YCr2Se4 (space group C2/m) by HSE06 => enthalpy of formation -1.23 eV per atom
Y2Zr3O9 (space group P-1) by r²SCAN, of the electrons alone, at long wavelengths => optical index n 2.123, refractive index anisotropy (Δn) 0.042